First-principles data

formula  case  method  remark  work function Φ of the adsorbate/substrate system [eV]
clean Rh(111)  adsorbed atomic Br, coverage 1.01 per nm²  r²SCAN on r²SCAN+rVV10 geometries  -  5.02
clean Ru(0001)  adsorbed product of the step WCl4* → WCl3* + Cl* (earlier: WCl5 dissociates at its bond to Cl), coverage 0.99 per nm²  r²SCAN on r²SCAN+rVV10 geometries  the product may have lower forms  5.24